Within TASK, substitutional N on an O site near the amorphous Al₂O₃/amorphous InGaZnO₄ interface (d_int = 2.7 Å (in a-Al₂O₃, from interface #1)) (remark: one site in one model; a metastable level in HSE06; includes a wider rearrangement of the stack; an unsure charge correction; its depth differs with its charge; the same calculation in HSE06 missed its lab check) is found to have a defect level (+4/+3) above E_V of a-InGaZnO₄ of 1.14 eV.

C_O+H near the a-SiO₂/a-InGaZnO₄ interface (model 2) (d_int = 6.6 Å (in a-InGaZnO₄, from interface #1)) was studied in HSE06 (remark: one site in one model; one charge is only metastable; the glass itself may hold the carrier; the passivant doesn't stay bonded at the defect; includes a wider rearrangement of the stack; this method missed its lab check), where its defect level (+1/0) above E_V of a-InGaZnO₄ equals 2.66 eV.